First-principles data

NaYbFeO3 (C2/m); r2SCAN+U; electrons per atom (filled shells, Yb 5d): 1.3; band centre from the Fermi level (filled shells, Yb 5d): -4.28 eV; electrons per atom (filled shells, Yb 4f): 13.1; band centre from the Fermi level (filled shells, Yb 4f): -1.89 eV; electrons per atom (filled shells, Fe 3d): 6.1; band centre from the Fermi level (filled shells, Fe 3d): -4.00 eV
Ru2AlSi (P4/mmm); r²SCAN; reflectance (450 nm): 38 %; reflectance (550 nm): 31 %; reflectance (633 nm): 21 %; reflectance (650 nm): 19 %